Computed values

Crystal  System  Theory  Remark  Result
hydroxylated α-cristobalite SiO₂(101) (single silanols, 4.9 OH/nm²)  band of the O-H stretch of OH bonded to Zr (the 2nd highest in wavenumber of 3 such; one mode per cell) at the reacting site before the step Zr-O-H* + HfCl4 → Zr-O-HfCl3* + HCl (earlier: ZrCl4 binds at O-H and loses Cl as HCl, then H2O replaces the grafted group's Cl with OH, releasing HCl (three times)), 1.6 nm² cell  rev-vdW-DF2  not checked against measurements  surface-normal component of the infrared intensity per cell 0.4 km/mol
Si(001)-(2×1):H surface (termination intact outside the sites involved)  band of the antisymmetric Ge-H stretch of GeH2 bonded to two Ge (one mode per cell) at the reacting site after the step Ge2H6(g) → Ge2H5* + H* (at the two atoms of one dimer (bare Si and bare Ge)), 2.4 nm² cell  PBEsol  not checked against measurements; the product may have lower forms; rough, from few k-points  integrated IR absorption intensity per cell, summed over both in-plane polarisations 54 km/mol